r2SCAN+rVV10 run on orthorhombic Nb5B6 (010)/L12 NbRh3 (110) interface finished: work of separation = 5.22 J/m², shortest distance across = 2.28 Å, contact potential = -0.155 eV
r2SCAN+rVV10 run on bixbyite Gd2O3 (110)/post-perovskite CaPtO3 (110) interface finished: work of separation = 2.20 J/m², shortest distance across = 2.02 Å, interface dipole = -2.04 eV
r2SCAN+rVV10 run on tetragonal AgTaF6 (001)/orthorhombic LaBO3 (101) interface finished: work of separation = 0.808 J/m², shortest distance across = 2.28 Å, interface dipole = 0.453 eV
r2SCAN+rVV10 run on C11b TaNi2 (110)/hexagonal WSe2 (0001) interface (remark: this method failed a lab check: work of separation) finished: work of separation = 0.969 J/m²
r2SCAN+rVV10 run on R-3m GaGeTe(0001) on R-3m Tl2O(0001) finished: work of separation = 0.262 J/m², shortest distance across = 3.96 Å, interface dipole = -0.0544 eV
r2SCAN+rVV10 run on bct In (001)/CsCl-type HoRh (110) interface, lattice match 2 finished: work of separation = 2.17 J/m², shortest distance across = 2.64 Å, contact potential = 0.294 eV
r2SCAN+rVV10 run on P63mc GaN(11-20) on Cmc21 Ge2ON2(110) finished: work of separation = 2.89 J/m², shortest distance across = 1.85 Å, interface dipole = -0.239 eV
r2SCAN+rVV10 run on β-Ta2N (0001)/hexagonal LaBr3 (10-10) interface (remark: this method failed a lab check: work of separation) finished: work of separation = 0.821 J/m²
r2SCAN+rVV10 run on orthorhombic YGe (001)/tetragonal Cu2ZnGeS4 (110) interface (remark: this method failed a lab check: work of separation) finished: work of separation = 1.24 J/m²
r2SCAN+rVV10 run on Fm-3m PbS(100) on F-43m NdPdBi(100) finished: work of separation = 0.953 J/m², shortest distance across = 2.49 Å, interface dipole = -0.108 eV
r2SCAN+rVV10 run on TaN-terminated ε-TaN-structured TaN (0001) covered by K (110) finished: work of separation = 1.53 J/m², work of adhesion (at most twice the metal's surface energy) = 0.265 J/m², contact angle = 0 degrees, spacing = 2.17 Å
r2SCAN+rVV10 run on Zr-terminated Zr2SnC (0001) covered by CoAl (110) finished: work of separation = 4.26 J/m², work of adhesion (at most twice the metal's surface energy) = 4.26 J/m², contact angle = 53.7 degrees, spacing = 2.41 Å